Cu (Fm-3m), adsorbed atomic Br on the (100) surface, unreconstructed, with the step along [011], on the vicinal (9 -1 1) surface with terraces 11.4 Å wide, one Br per 7.6 Å of step, with Br at the step, bonded to 2 Cu of the step's edge and 2 Cu of the terrace by PBEsol (remark: converged only to about 0.04 eV) => work function change relative to the clean surface 0.00 eV
cubic cobalt metal (Fm-3m, No. 225), foreign Al atom on the (111) crystal face, unreconstructed stepped (332) surface, 11.3 Å wide terraces, close-packed B steps with triangular microfacets, one first-layer Co at the terrace center replaced by Al every 7.3 Å parallel to the step by PBEsol (remark: converged only to about 0.04 eV) => work function change relative to the clean surface -0.02 eV
cubic iridium (Fm-3m, No. 225), foreign Mn atom on the (111) crystal face, unreconstructed stepped (332) surface, 12.5 Å wide terraces, close-packed B steps with triangular microfacets, one first-layer Ir at the terrace center replaced by Mn every 8.1 Å parallel to the step by PBEsol (remark: converged only to about 0.04 eV) => work function change relative to the clean surface 0.10 eV